Calculated properties

crystal  space group  system  method  remark  result
CInNb2 MAX phase  P63/mmc  +0.75% biaxial strain in the (11-20) plane  DFT-r2SCAN  -  density of states within about 0.2 eV of the Fermi level 0.442 states/eV per atom; energy relative to the unstrained cell 1.784 meV/atom; mean in-plane stress, positive in tension 2.524 GPa
TiNbRu4Al2  R-3m  +0.5% biaxial strain in the (0001) plane  r2SCAN+rVV10  -  computed band gap 0.0 eV
CuAlTe2  -  sheet, +3% uniaxial strain in its plane, at right angles to a shortest lattice vector  PW91  -  computed band gap 0.6 eV
Mo2SSe7W2  P3m1  -  PBE+D3(BJ)  -  volume 19 Å³/atom
C2Hf2NZr  P-3m1  -  LAK  -  density of states within about 0.2 eV of the Fermi level 0.146 states/eV per atom
MoN2Ti  P-6m2  at 6 GPa  DFT-r2SCAN  -  volume 10 Å³/atom
AlN3Sc2  P-3m1  -0.8% uniaxial strain along [0001]  CHGNet 0.3.0+D3(BJ) (machine-learned potential)  -  volume 10 Å³/atom
MgO2Pd  Pmna  -  SevenNet-0 (machine-learned potential)  -  lowest optical phonon at the zone centre (negative if imaginary) 103.4 cm⁻¹
S3SeZn4  P-43m  -  Stillinger-Weber (force field)  -  volume 21 Å³/atom
HfO4Zr  P-4m2  +2.4% uniaxial strain along [001]  SevenNet-0 (machine-learned potential)  -  volume 12 Å³/atom
GaO3Sc  P63/mmc  -  B3LYP  -  computed smallest direct gap 5.129 eV
Mo2Nb  P-3m1  +3.6% biaxial strain in the (0001) plane, other dimensions held  PET-OMAD-S (machine-learned potential)  without LO-TO splitting  highest zone-center phonon frequency 197 cm-1
Mo2Se3Te5V2  -  isolated sheet  DFT (LDA)  -  density of states within about 0.2 eV of the Fermi level 0.506 states/eV per atom
Pt8GeSi7  Pm  -  DFT-r2SCAN  -  volume 15 Å³/atom
Nb2Ru7Ta5  P4/mmm  -  MACE-MPA-0 (machine-learned potential)  -  elastic constant C44 42.10 GPa
NNb  Fm-3m  -  rev-vdW-DF2  doubtful  density of states within about 0.2 eV of the Fermi level 0.454 states/eV per atom